DFT results

Calculations on Ti5TaC4 in P3m1 with r²SCAN+D3(BJ)-ATM yield a density of states within about 0.2 eV of the Fermi level of 0.336 states/eV per atom, a spin polarisation near the Fermi level of 10.97 % and a largest spin moment on one atom of 0.291 μB.

Calculations on a sheet of GeSeTe (-0.5% biaxial strain in its plane) with PBEsol+SOC yield a density of states within about 0.2 eV of the Fermi level of 0.652 states/eV per atom.

With SG4, we obtain for Cu3In2 in P-3m1 (on the lattice of Ni3In2) a density of states within about 0.2 eV of the Fermi level of 0.230 states/eV per atom.

Calculations on AgCo6Ni in P4/mmm with LDA yield a density of states within about 0.2 eV of the Fermi level of 1.180 states/eV per atom, a spin polarisation near the Fermi level of -74.40 %, a largest spin moment on one atom of 1.617 μB, a magnetocrystalline anisotropy (positive for an easy axis) of -0.031 meV/atom, a magnetocrystalline anisotropy per volume (positive for an easy axis) of -0.465 MJ/m³ and an orbital moment of the most magnetic element of 0.082 μB.

With GGA-PBEsol, we obtain for SnW3 in Pm-3n a density of states within about 0.2 eV of the Fermi level of 0.534 states/eV per atom.

With LDA (VWN), we obtain for potarite (HgPd) in P4/mmm ([100]–[001] shear strain: +1.5%) a density of states within about 0.2 eV of the Fermi level of 0.276 states/eV per atom and a mean Fermi velocity of 9.750 10⁵ m/s.

Calculations on AgPd2RhMg4 in R-3m ((0001)-plane biaxial strain: +3%) with vdW-DF3-opt1 yield a density of states within about 0.2 eV of the Fermi level of 0.429 states/eV per atom.

Calculations on Ca2LiIn3Al4 in P-4m2 with r²SCAN (remark: doubtful) yield a density of states within about 0.2 eV of the Fermi level of 0.199 states/eV per atom.

With GGA-PBEsol, we obtain for Sn2Si2SbPAs2 in C2 a density of states within about 0.2 eV of the Fermi level of 0.200 states/eV per atom.

Calculations on InAg3 in I4/mmm (ε_[001] = +1.6%, uniaxial) with LDA yield a density of states within about 0.2 eV of the Fermi level of 0.307 states/eV per atom and a mean Fermi velocity of 11.99 10⁵ m/s.

Calculations on W3TaC2N2 in Cm (+1.6% uniaxial deformation along [001], cell otherwise fixed) with r²SCAN yield a density of states within about 0.2 eV of the Fermi level of 0.222 states/eV per atom, an energy relative to the unstrained cell of 5.961 meV/atom and a uniaxial stress, positive in tension of 11.31 GPa.

Calculations on Re5Ta4Ti in P4/mmm with vdW-DF2 yield a density of states within about 0.2 eV of the Fermi level of 0.486 states/eV per atom.

Calculations on Al2Pt3Co in P4mm with GGA-PBEsol yield a density of states within about 0.2 eV of the Fermi level of 0.699 states/eV per atom.

Calculations on ZnCuAs in P6_3mc with GGA-PBEsol yield a density of states within about 0.2 eV of the Fermi level of 0.092 states/eV per atom.

With HSE06, we obtain for Fe2NbTiTa4 in P4/mmm a density of states within about 0.2 eV of the Fermi level of 0.628 states/eV per atom, a spin polarisation near the Fermi level of 9.27 % and a largest spin moment on one atom of 2.084 μB.

Calculations on Sn5Ge2Pb3 in R3m with r²SCAN (remark: doubtful) yield a density of states within about 0.2 eV of the Fermi level of 0.217 states/eV per atom.

Calculations on Cu2Au6In in Immm with BLYP yield a density of states within about 0.2 eV of the Fermi level of 0.288 states/eV per atom.

With r²SCAN+rVV10, we obtain for Tl2AsBi in I-42d a density of states within about 0.2 eV of the Fermi level of 0.136 states/eV per atom.

With HSE06, we obtain for D022 TaAl3 in I4/mmm a density of states within about 0.2 eV of the Fermi level of 0.101 states/eV per atom.

With rev-vdW-DF2, we obtain for MoTiTe4 in P2/m a density of states within about 0.2 eV of the Fermi level of 0.765 states/eV per atom.

Calculations on Ga2Bi2Te5 in P-3m1 with LDA yield a density of states within about 0.2 eV of the Fermi level of 0.387 states/eV per atom.

With r²SCAN, we obtain for SnNb in I4/mmm (ε_[001] = +1.6%, uniaxial) a density of states within about 0.2 eV of the Fermi level of 0.690 states/eV per atom, a mean Fermi velocity of 3.658 10⁵ m/s, an energy relative to the unstrained cell of 2.844 meV/atom and a uniaxial stress, positive in tension of 2.647 GPa.

Calculations on LuGeSi in Cmcm with r²SCAN yield a density of states within about 0.2 eV of the Fermi level of 0.362 states/eV per atom, a shear modulus (Hill average) of 59.62 GPa, a Young's modulus (Hill average) of 144.7 GPa, a Poisson's ratio (Hill average) of 0.214, a longitudinal speed of sound in a polycrystal of 4.546 km/s and a transverse speed of sound in a polycrystal of 2.743 km/s.

With r²SCAN+rVV10, we obtain for TaNi2Zn3 in P4/mmm a density of states within about 0.2 eV of the Fermi level of 0.475 states/eV per atom.